With r2SCAN on r2SCAN+rVV10 geometries, we obtain for a surface Si atom (bonded to 4 O; 4.9 Å below the surface's top heavy atom; one of 4 alike) of TMS-functionalized α-cristobalite SiO2(101) with 2.4 O-TMS and 2.4 OH per nm² (remark: one of several forms of this termination) a Bader charge of Si (ground state) of 3.23 e, a Bader charge of Si (with the core hole, counting its charge) of 3.50 e and a range of the initial-state Si 2p3/2 shifts over the like atoms (highest less lowest) of 0.05 eV.
With r2SCAN on r2SCAN+rVV10 geometries, we obtain for a surface Si atom (bonded to 3 Si, and to In of the adsorbate; 0.2 Å below the adsorbate-free surface's top heavy atom; one of 2 alike) beside intact adsorbed InCl3 on bare Si(100) p(2×2) surface with tilted dimers (0.85 nm⁻² coverage) (remark: partly dissociated, with a bond stretched by over 18%; at best metastable, as a reacted form is lower) a Bader charge of Si (ground state) of -0.04 e and a Bader charge of Si (with the core hole, counting its charge) of -1.15 e.
With DFT (r2SCAN), we obtain for C on Si's site next to interstitial H in β-Si3N4 in P63/m (charge -3, atom: Si with 4 N at 1.73 to 2.08 Å and 1 C at 2.00 Å, 2.0 Å from the defect) a Bader charge of Si (ground state) of 3.02 e and a change in the Bader charge of Si (from the perfect crystal) of -0.06 e.